Computed values

compound  space group  functional  donor level depth EC − ED (hydrogenic model) [meV]  donor Bohr radius [Å]  effective static dielectric constant seen by a point charge
spinel ZnIn2O4  Fd-3m  r2SCAN  31.0  21.9  10.5
monoclinic Cs2BaNb2O7  C2/m  r2SCAN  52.2  5.03  28.9
monoclinic AgMgInSe3  Cm  r2SCAN+rVV10  23.2  34.3  9.0
tetragonal ordered Cd0.2Zn0.8Se  I-4m2  r2SCAN+rVV10  18.9  39.9  9.5